Computed values

* AlYN2 in Cm, Pm site ordering, fraction of unlike pairs = 50%: PBE density 4.142 g/cm³, mean distance to the nearest neighbour 2.002 Å
* MoNb2N3 in P-3m1: r2SCAN density 8.503 g/cm³, mean distance to the nearest neighbour 2.184 Å, lattice constant a 3.113 Å, lattice constant c 7.537 Å, mean distance from the Mo site to its 6 nearest neighbours 2.198 Å
* Nb2Si3C5 in P3m1: PBE density 4.558 g/cm³, mean distance to the nearest neighbour 1.961 Å, lattice constant a 3.200 Å, lattice constant c 13.56 Å, mean distance from the Nb site to its 4 nearest neighbours 2.074 Å
* CuAl5Ru in P-6m2: PBE density 4.681 g/cm³, mean distance to the nearest neighbour 2.631 Å, lattice constant a 2.879 Å, lattice constant c 29.59 Å, mean distance from the Al site to its 12 nearest neighbours 2.808 Å
* In2Sc3Sr3C2 in P-4m2: r2SCAN density 4.384 g/cm³, mean distance to the nearest neighbour 2.615 Å, lattice constant a 4.912 Å, lattice constant c 10.23 Å, mean distance from the Sc site to its 2 nearest neighbours 2.364 Å
* SnAlCo3S2 in R-3m: PBEsol density 6.493 g/cm³, mean distance to the nearest neighbour 2.256 Å, lattice constant a 5.161 Å, lattice constant c 12.86 Å, mean distance from the Al site to its 6 nearest neighbours 2.610 Å
* vacancy-ordered double perovskite Rb2SeBr6: PBE density 3.788 g/cm³, mean distance to the nearest neighbour 2.881 Å, lattice constant a 10.85 Å, mean distance from the Rb site to its 12 nearest neighbours 3.839 Å
* ordered Cd0.75Hg0.25Se in P3m1: PBEsol density 6.226 g/cm³, mean distance to the nearest neighbour 2.643 Å, lattice constant a 4.318 Å, lattice constant c 28.20 Å, mean distance from the Se site to its 4 nearest neighbours 2.644 Å